Crystal & Case & Functional & Remark & Result \\
\hline
amorphous oxide with a metal composition of In:Ga:Zn = 1:1:2 & O atom (bonded to 1 In and 3 Ga at 1.82 to 2.50 Å), melt-quench model no. 4, without defects & LAK on r2SCAN geometries & such values missed their lab check; a learned potential made the glass & ¹⁷O NMR quadrupolar coupling parameter C_Q -3.18 MHz \\
glassy InGaZnO$_4$ & O atom (bonded to 2 In, 1 Ga and 1 Zn; to 1 In, 1 Ga and 1 Zn without the defect; 3.60 Å from the defect) at an O vacancy holding one H (charge +1; as H on metal; the missing O was bonded to 1 In, 1 Ga and 2 Zn; nearest metals Ga at 2.0 Å, Zn at 2.2 Å, Zn at 2.4 Å, In at 3.0 Å and Ga at 3.1 Å) & r2SCAN & such values missed their lab check; a learned potential made the glass; the sign means little, as η is near 1 & ¹⁷O NMR quadrupolar coupling parameter C_Q -2.59 MHz; quadrupole asymmetry parameter η 0.92 \\
amorphous oxide with a metal composition of In:Ga:Zn = 5:1:3 & O atom (bonded to 2 In and 2 Zn; 2.67 Å from the defect) at an O vacancy holding two H (charge 0; as two H on metals; the missing O was bonded to 2 In and 1 Zn; nearest metals In at 2.1 Å, In at 2.1 Å, Zn at 2.2 Å, In at 3.2 Å and Zn at 3.2 Å) & LAK on r2SCAN geometries & such values missed their lab check; a learned potential made the glass & ¹⁷O NMR quadrupolar coupling parameter C_Q 3.09 MHz \\
amorphous oxide with a metal composition of In:Ga:Zn = 2:1:1 & O atom (bonded to 1 In, 1 Ga and 1 Zn at 1.82 to 2.11 Å), melt-quench model no. 1, without defects & r2SCAN & such values missed their lab check; a learned potential made the glass & ¹⁷O NMR quadrupolar coupling parameter C_Q 2.20 MHz; quadrupole asymmetry parameter η 0.65 \\
amorphous In-Ga mixed oxide with a molar In-to-Ga ratio of 3:1 & O atom (bonded to 3 In; to 4 In without the defect; 3.77 Å from the defect) at interstitial H (charge -1; as a hydroxyl; nearest metals In at 2.6 Å, In at 2.6 Å, In at 2.6 Å, In at 2.8 Å and In at 3.1 Å) & r2SCAN & such values missed their lab check; a learned potential made the glass; it may ionize in a larger cell; metals trap two of the electrons, and in HSE06 such forms are almost never as stable as charge +1; includes a lasting rearrangement of the glass & ¹⁷O NMR quadrupolar coupling parameter C_Q 5.23 MHz; quadrupole asymmetry parameter η 0.36 \\
amorphous oxide with a metal composition of In:Ga:Zn = 2:1:3 & O atom (bonded to 2 In and 2 Zn; 2.65 Å from the defect) at an O vacancy (charge 0; the missing O was bonded to 1 In, 2 Ga and 1 Zn; nearest metals Ga at 1.5 Å, In at 1.9 Å, Zn at 2.0 Å, Ga at 2.4 Å and In at 3.2 Å) & HSE06 on r2SCAN geometries & such values missed their lab check; a learned potential made the glass & ¹⁷O NMR quadrupolar coupling parameter C_Q 3.48 MHz \\
amorphous In-Ga-Zn oxide (In:Ga:Zn = 4:1:1) & O atom (bonded to 4 In at 2.16 to 2.19 Å), defect-free, quenched sample 1 & HSE06 on r2SCAN geometries & such values missed their lab check; a learned potential made the glass & ¹⁷O NMR quadrupolar coupling parameter C_Q -0.81 MHz \\
amorphous In-Zn mixed oxide with a molar In-to-Zn ratio of 1:3 & O atom (bonded to 4 Zn at 1.91 to 2.18 Å), melt-quench model no. 3, without defects & r2SCAN with semicore states & such values missed their lab check; a learned potential made the glass & ¹⁷O NMR quadrupolar coupling parameter C_Q 2.69 MHz \\
amorphous In-Ga-Zn oxide (In:Ga:Zn = 1:1:4) & O atom (bonded to 1 In and 2 Zn at 1.90 to 2.07 Å), defect-free, quenched sample 4 & LAK on r2SCAN geometries & such values missed their lab check; a learned potential made the glass & ¹⁷O NMR quadrupolar coupling parameter C_Q 4.33 MHz \\
amorphous oxide with a metal composition of In:Ga:Zn = 1:2:1 & O atom (bonded to 1 In, 2 Ga and 1 Zn; 2.64 Å from the defect) at interstitial H (charge +1; as a hydroxyl; nearest metals Ga at 2.4 Å, Ga at 2.4 Å, Zn at 2.4 Å, Ga at 2.7 Å and Zn at 2.9 Å) & HSE06 on r2SCAN geometries & such values missed their lab check; a learned potential made the glass & ¹⁷O NMR quadrupolar coupling parameter C_Q -3.44 MHz \\
amorphous In-Zn mixed oxide with a molar In-to-Zn ratio of 1:1 & O atom (bonded to 1 In and 3 Zn at 1.93 to 2.10 Å), melt-quench model no. 1, without defects & LAK on r2SCAN geometries & such values missed their lab check; a learned potential made the glass & ¹⁷O NMR quadrupolar coupling parameter C_Q 1.60 MHz \\
amorphous oxide with a metal composition of In:Ga:Zn = 3:1:2 & O atom (neighbours Zn at 1.92 Å (which has 4 O), Zn at 2.08 Å (4 O), In at 2.17 Å (6 O), In at 2.24 Å (5 O); 1.94 Å from the defect) at an O vacancy (charge +2; the missing O was bonded to 2 In and 1 Zn; nearest metals Zn at 2.0 Å, In at 2.3 Å, In at 2.6 Å, Ga at 3.2 Å and Zn at 3.3 Å) & r2SCAN & such values missed their lab check; a learned potential made the glass & ¹⁷O NMR quadrupolar coupling parameter C_Q 2.49 MHz; quadrupole asymmetry parameter η 0.23 \\